With transition-state theory on r2SCAN+rVV10, we obtain for the reaction [C4H9S]* + MoO2(acac)2 → acac* + [C4H9S]MoO2(acac) (MoO2(acac)2 = bis(acetylacetonato)dioxomolybdenum) at a full inhibitor layer of butanethiol (bound by BuSH → C4H9S* + ½ H2; 6.1 per nm²), less one molecule per cell, on bare W(110) (1.48 nm² cell, gas at 10 Pa) (remark: not checked against measurements; from a constrained structure, not a true saddle; its electronic state is in doubt; the final products' energy is unknown; the reference layer relaxed to a lower form; with estimated vibrations) a common logarithm of the net per-site reaction rate in s⁻¹ at 150 °C, competition from other reactions ignored of -33.5, a common logarithm of the net per-site reaction rate in s⁻¹ at 250 °C, competition from other reactions ignored of -28.3 and a common logarithm of the net per-site reaction rate in s⁻¹ at 350 °C, competition from other reactions ignored of -24.7.
With transition-state theory on r2SCAN+rVV10, we obtain for the reaction RuO4 → RuO4* (between the inhibitors) at a full inhibitor layer of butanoic acid (bound by nPrCOOH → C4H7O2* + ½ H2; 6.3 per nm²), less one molecule per cell, on bare Ru(0001) slab (1.57 nm² supercell, gas pressure 10 Pa) (remark: not checked against measurements; from a constrained structure, not a true saddle; the adsorbed precursor is ionized, so this holds only at about one per cell; the inhibitors move aside, over an unknown barrier; the top may be a constrained point on the way into the layer; with estimated vibrations) a common logarithm of the net per-site reaction rate in s⁻¹ at 150 °C, competition from other reactions ignored of 4.1, a common logarithm of the net per-site reaction rate in s⁻¹ at 250 °C, competition from other reactions ignored of 3.8 and a common logarithm of the net per-site reaction rate in s⁻¹ at 350 °C, competition from other reactions ignored of 3.4.
With transition-state theory on optB88-vdW//r2SCAN+rVV10, we obtain for the reaction O-[C3H9Si]* + Cu(dmap)2 → O-Cu(dmap)* + [C3H9Si]dmap (Cu(dmap)2 = bis(1-dimethylamino-2-propoxo)copper) at a full inhibitor layer of (dimethylamino)trimethylsilane (bound by SiMe3(NMe2) + H* → SiC3H9* + C2H7N; 2.8 per nm²) on amorphous SiO2 with 4.1 OH/nm² (1.45 nm² supercell, gas pressure 10 Pa) (remark: not checked against measurements; an unconfirmed saddle; crowded by its periodic images; one patch of a glass that a learned potential made; the slab has a lower form; with estimated vibrations) a common logarithm of the net per-site reaction rate in s⁻¹ at 150 °C, competition from other reactions ignored of -23.8, a common logarithm of the net per-site reaction rate in s⁻¹ at 250 °C, competition from other reactions ignored of -20.3 and a common logarithm of the net per-site reaction rate in s⁻¹ at 350 °C, competition from other reactions ignored of -17.8.
With transition-state theory on optB88-vdW//r2SCAN+rVV10, we obtain for the reaction [C8H18O3P]* + Ru(tmm)(CO)3 → [C8H18O3P]Ru(tmm)(CO)2* + CO (Ru(tmm)(CO)3 = tricarbonyl(trimethylenemethane)ruthenium) at a full inhibitor layer of octylphosphonic acid (bound by OctPO3H2 → PC8H18O3* + ½ H2; 5.0 per nm²) on TiN(100) (clean surface) (1.78 nm² supercell, gas pressure 10 Pa) (remark: not checked against measurements; from a constrained structure, not a true saddle; the final products' energy is unknown; with estimated vibrations) a common logarithm of the net per-site reaction rate in s⁻¹ at 150 °C, competition from other reactions ignored of -49.4, a common logarithm of the net per-site reaction rate in s⁻¹ at 250 °C, competition from other reactions ignored of -40.5 and a common logarithm of the net per-site reaction rate in s⁻¹ at 350 °C, competition from other reactions ignored of -34.3.
With transition-state theory on rev-vdW-DF2//r2SCAN+rVV10, we obtain for the reaction [C6H6N]* + SiH3(NSi2H6) → NSi2H6* + [C6H6N]SiH3 at a full inhibitor layer of aniline (bound by aniline → C6H6N* + ½ H2; 5.4 per nm²) on bare Cu(111) slab (1.48 nm² supercell, gas pressure 10 Pa) (remark: not checked against measurements; a surface atom is drawn up, over an unknown barrier; an inhibitor lifts off the surface, over an unknown barrier; from a constrained structure, not a true saddle; the final products' energy is unknown; with estimated vibrations) a common logarithm of the net per-site reaction rate in s⁻¹ at 150 °C, competition from other reactions ignored of -27.0, a common logarithm of the net per-site reaction rate in s⁻¹ at 250 °C, competition from other reactions ignored of -22.2 and a common logarithm of the net per-site reaction rate in s⁻¹ at 350 °C, competition from other reactions ignored of -19.0.
Calculations on the reaction [C5H7O2]* + TiCl4 → Cl* + [C5H7O2]TiCl3* at a full inhibitor layer of acetylacetone (enol) (bound by Hacac + OH* → C5H7O2* + H2O; 2.0 per nm²), less one molecule per cell, on amorphous TiO2 with 4.1 OH/nm² (1.46 nm² supercell, gas pressure 10 Pa) with transition-state theory on r2SCAN+rVV10 (remark: not checked against measurements; from a constrained structure, not a true saddle; one patch of a glass that a learned potential made; the product can fall back, so it assumes a further step that takes 1 s; with estimated vibrations) yield a common logarithm of the net per-site reaction rate in s⁻¹ at 150 °C, competition from other reactions ignored of -8.5, a common logarithm of the net per-site reaction rate in s⁻¹ at 250 °C, competition from other reactions ignored of -9.4 and a common logarithm of the net per-site reaction rate in s⁻¹ at 350 °C, competition from other reactions ignored of -10.0.
With transition-state theory on rev-vdW-DF2//r2SCAN+rVV10, we obtain for the reaction Ru(tmm)(CO)3 → Ru(tmm)(CO)2* + CO (Ru(tmm)(CO)3 = tricarbonyl(trimethylenemethane)ruthenium) at a full inhibitor layer of acetylacetone (enol) (bound by Hacac + OH* → C5H7O2* + H2O; 2.5 per nm²) on amorphous RuO2 film on Ru(0001) bearing 3.8 OH/nm² (model of the native oxide on Ru) (1.57 nm² supercell, gas pressure 10 Pa) (remark: not checked against measurements; from a constrained structure, not a true saddle; its electronic state is in doubt; one patch of a glass that a learned potential made; the constraint may raise the top; the true top may be higher; with estimated vibrations) a common logarithm of the net per-site reaction rate in s⁻¹ at 150 °C, competition from other reactions ignored of -13.1, a common logarithm of the net per-site reaction rate in s⁻¹ at 250 °C, competition from other reactions ignored of -10.8 and a common logarithm of the net per-site reaction rate in s⁻¹ at 350 °C, competition from other reactions ignored of -9.2.
With transition-state theory on HSE06-D3(BJ)//r2SCAN+rVV10, we obtain for the reaction O-H* + Ru(EtCp)(dmpd) → O-Ru(dmpd)* + EtCpH (Ru(EtCp)(dmpd) = (2,4-dimethylpentadienyl)(ethylcyclopentadienyl)ruthenium) on OH- and NH-terminated β-Si3N4(0001) (6.0 OH/nm², 6.0 NH/nm²) (1.50 nm² supercell, gas pressure 10 Pa) (remark: r2SCAN+rVV10 missed its lab check on sticking probabilities; the slab has a lower form) a common logarithm of the net per-site reaction rate in s⁻¹ at 150 °C, competition from other reactions ignored of -13.0, a common logarithm of the net per-site reaction rate in s⁻¹ at 250 °C, competition from other reactions ignored of -10.2, a common logarithm of the net per-site reaction rate in s⁻¹ at 350 °C, competition from other reactions ignored of -8.7 and a common logarithm of the net per-site reaction rate in s⁻¹ at 450 °C, competition from other reactions ignored of -7.6.